Simulation summary

Task: estimate the transition-state theory on HSE06-D3(BJ)//r2SCAN+rVV10 result for H2 adsorbed on a full inhibitor layer of CF3COOH (bound by CF3COOH + OH* → C2O2F3* + H2O; 0.7 per nm²) on SiOCH model surface of methylated a-SiO$_{2}$ (2.8 Si-CH$_{3}$/nm², 1.4 OH/nm²) (cell footprint 1.45 nm², gas pressure set to 10 Pa) (remark: r2SCAN+rVV10 missed its lab check on layers' densities and losses; one patch of a glass that a learned potential made; the slab may have a lower form).
Answer: log10(equilibrium coverage) of the molecularly adsorbed species at 250 °C, as a fraction of sites and with reactions neglected -6.6

Q: What does r2SCAN+rVV10 give for a single Mo atom adsorbed on a pseudomorphic Cu bilayer on Co(0001) (remark: not checked against measurements; the added element's arrangement is assumed)?
A: The E$_{d}$ (hopping, easiest direction) is 0.009 eV.

Task: estimate the binary-encounter-Bethe (BEB) theory on Hartree-Fock orbitals with an ωB97M-V threshold result for gaseous InMe2(NMe3) (name: dimethyl(trimethylamine)indium) (remark: not checked against measurements).
Answer: total electron-impact ionization cross section at 50 eV 19.8 Å², total electron-impact ionization cross section at 70 eV 20.9 Å², total electron-impact ionization cross section at 100 eV 20.3 Å², total electron-impact ionization cross section at 200 eV 16.2 Å², total electron-impact ionization cross section at 500 eV 9.65 Å² and total electron-impact ionization cross section at 1000 eV 5.89 Å²

Q: What does r2SCAN give for AlN with 8.33% cation-site Gd doping in the layered-hexagonal (h-BN-type) phase, layers held planar (ε$_{xx}$ = ε$_{yy}$ = +3% referred to the wurtzite phase's (0001) plane, one SQS realization, Al$_{44}$Gd$_{4}$N$_{48}$) (remark: not checked against measurements)?
A: The energy referenced to the wurtzite film is 233.6 meV per formula unit.

Q: What does ωB97M(2)//PBE0-D3(BJ) give for the gas-phase reaction PCl3 + HF → PFCl2 + HCl?
A: The molar enthalpy of reaction, Δ_rH_m, at 298 K is -35.7 kJ mol⁻¹.

Q: What does PBE0-D3(BJ)//ωB97X-D3(BJ) give for dissociative electron ionisation of an isolated TiCl$_{3}$(NC$_{4}$H$_{8}$) molecule into TiCl$_{3}$⁺, neutral NC$_{4}$H$_{8}$ and 2 outgoing electrons (ligand: pyrrolidino) (remark: not checked against measurements)?
A: The thermochemical threshold at 0 K is 11.96 eV.

Q: What does r2SCAN give for an O atom (bonded to 3 In and 1 Zn; 3.34 Å from the defect) at an O vacancy holding one H (charge +1; as H on metal; the missing O was bonded to 1 In and 3 Zn; nearest metals Zn at 1.7 Å, In at 2.2 Å, Zn at 2.4 Å, Zn at 2.5 Å and In at 3.3 Å) in amorphous InZnO_x (In/Zn = 1/1) (remark: such values missed their lab check; a learned potential made the glass)?
A: The electric quadrupole coupling constant C_Q of the O-17 nucleus is -2.64 MHz and the asymmetry parameter η of the electric field gradient tensor is 0.53.

Q: What does harmonic transition-state theory on r2SCAN+rVV10//rev-vdW-DF2 give for H abstraction from NH$_{3}$* by Me-amd* yielding NH$_{2}$* and HMe-amd* on the (111) surface of rhodium (HMe-amd: N,N'-dimethylacetamidine, Me-amd: N,N'-dimethylacetamidinate) (remark: the same calculation in rev-vdW-DF2 missed its lab check on barriers; the slab's lower magnetic state isn't used)?
A: The log10 of the forward reaction rate per site in s⁻¹ at unit coverages and 200 °C is 4.5, the log10 of the forward reaction rate per site in s⁻¹ at unit coverages and 300 °C is 5.5, the log10 of the forward reaction rate per site in s⁻¹ at unit coverages and 400 °C is 6.2 and the log10(k$_{rev}$/s⁻¹) at 300 °C, per site at unit coverages is 9.2.

Q: What does r2SCAN on HSE06 geometries give for interstitial H in zinc-blende GaAs (space group F-43m) (charge 0, spin 1/2, about C3v symmetry, nucleus: As with 4 Ga at 2.44 to 2.45 Å, 8.54 Å from the atom with the most spin, mean of 3 alike) (remark: this charge is never the stable one)?
A: The ⁷⁵As NQCC is -7.67 MHz and the net unpaired spin inside the atomic Voronoi polyhedron is 0.011 electrons.

Task: estimate the RPBE result for Ir on Ru's site in hcp Ru (space group P63/mmc) (remark: the same calculation in PBEsol missed its lab check).
Answer: minimum principal component of the elastic dipole tensor (positive = expansive) 1.1 eV, intermediate eigenvalue of the elastic dipole tensor (positive for lattice expansion) 1.1 eV and highest principal component of the elastic dipole tensor, P$_{max}$ (positive for expansion of the host) 1.4 eV

Task: estimate the HSE06 result for yttrium-doped wurtzite Ga$_{0.75}$Sc$_{0.25}$N (4.17% of cation sites) (cell and ions relaxed to zero stress, single Ga$_{34}$Sc$_{12}$Y$_{2}$N$_{48}$ SQS cell) (remark: not checked against measurements).
Answer: open-circuit LA velocity along c, v$_{L}$^D 7.18 km/s

Task: estimate the HSE06-D3(BJ)//r2SCAN+rVV10 result for the reaction N-H* + Hf(NEtMe)4 → N-Hf(NEtMe)3* + HNEtMe (first ligand exchange) on β-Si$_{3}$N$_{4}$(0001) terminated with 6.0 NH$_{2}$ and 6.0 NH groups per nm² (A = 1.50 nm² per surface cell) (remark: r2SCAN+rVV10 missed its lab check on barriers; includes a rearrangement after desorption).
Answer: overall reaction barrier, maximum energy rise from any state to a subsequent state, including product desorption 0.87 eV